- manganese aluminum iodide (MnAl2I8) in #12: r²SCAN+U+rVV10 electron DOS effective mass 1.2 m_e, CB effective density of states at 300 K 3.3e+19 per cm³, separation between the lowest conduction band and the next one of the same spin 0.18 eV, hole effective mass 3.7 m_e, hole density-of-states effective mass 4.1 m_e, 300 K effective density of valence-band states NV 2e+20 per cm³
- rubidium calcium uranium oxide (Rb4CaU3O12) in #229: DFT (r2SCAN) electron DOS effective mass 20 m_e, CB effective density of states at 300 K 2.3e+21 per cm³, energy separation between the two lowest conduction bands 0.00 eV, hole effective mass 3.0 m_e, hole density-of-states effective mass 7.2 m_e, 300 K effective density of valence-band states NV 4.9e+20 per cm³